Calculated properties

With r2SCAN, we obtain for the (11-20) facet of BTa3 (space group R-3c, no. 167) a work function of 4.4 eV.
With r2SCAN, we obtain for IrO3Ru (space group Pm, no. 6) a magnetic moment of 0.0 μB per atom.
Calculations on BiRh3S6 (space group C2/m, no. 12) with r²SCAN+rVV10 yield a formation energy of -0.5 eV per atom.
Calculations on CrFSe3Zr (space group P21/m, no. 11) with r²SCAN+rVV10 (remark: the magnetic order is undecided) yield a largest atomic moment of 2.89 μB, a magnetisation of 0.26 T and a lead of parallel spins over the best other order of 0.0 meV per magnetic atom.
Calculations on CCr3Zn3 (space group Fd-3m, no. 227) with r2SCAN yield a magnetic moment of 0.0 μB per atom.
With r2SCAN, we obtain for Au2O5Ru (space group Imma, no. 74) a volume of 14 Å³ per atom.
Calculations on nickel ferrite (NiFe2O4) (space group C2/m, no. 12) with LDA+U, by the generalised Bloch theorem yield a gain of a spin spiral over the lowest collinear order, by the generalised Bloch theorem of 9.6 meV per magnetic atom and a period of the spin spiral, by the generalised Bloch theorem of 21 Å.
Calculations on the (10-2) facet of Bi2Mg10Te7 (space group P21, no. 4) with r²SCAN+rVV10 yield a surface energy of 0.4 J/m².
With r2SCAN, we obtain for CIn2 (space group I4/mmm, no. 139) a formation energy of 0.3 eV per atom.
With r²SCAN+rVV10, we obtain for Au3GaSe4Zn (space group P21, no. 4) a density of 8.02 g/cm³, an energy above competing phases of 74 meV/atom and a cohesive energy of 3.34 eV/atom.
Calculations on LTT La2NiO4 with r²SCAN+U yield a shear modulus of 54 GPa and a Young's modulus of 143 GPa.
Calculations on IrNi3O6 (space group R3, no. 146) with HSE06 yield a calculated band gap of 0.4 eV.
With r²SCAN+U, we obtain for Mn3O6W (space group Ia-3, no. 206) a density of 6.22 g/cm³ and an energy above competing phases of 32 meV/atom.
Calculations on ScGaSiO5 (space group Pnnm) with r2SCAN yield a formation energy of -3.0 eV per atom.
Calculations on MoNiP (space group P4/nmm, no. 129) with r2SCAN yield a formation energy of -0.5 eV per atom.
With r²SCAN+rVV10, we obtain for Al2K3Mn5O18Ti2 (space group P1, no. 1) (remark: the magnetic order is undecided) a magnetic moment of 0.0 μB per atom.
With HSE06, we obtain for TlAgBiF6 (space group Cmmm) a calculated least direct gap of 2.87 eV and a calculated band gap with spin-orbit coupling of 2.59 eV.
With r²SCAN+rVV10, we obtain for VPS3 (space group Pnnm) a magnetic moment of 0.0 μB per atom.
With r2SCAN, we obtain for Fe3H (space group P4/nmm, no. 129) a formation energy of 0.0 eV per atom.
Calculations on AlHMnO4 (space group Pm, no. 6) with HSE06 yield a calculated band gap of 3.1 eV.
With r²SCAN+U, we obtain for AgCo2O4 (space group R-3m, no. 166) a formation energy of -0.9 eV per atom.
With r2SCAN, we obtain for Al12La5 (space group C2/m, no. 12) a volume of 25 Å³ per atom.
With r2SCAN, we obtain for Fe2Ni9V (space group P-3m1, no. 164) a bulk modulus of 222 GPa.
Calculations on ZrV2O6 (space group Cm) with r²SCAN+U yield a density of 4.72 g/cm³ and an energy above competing phases of 63 meV/atom.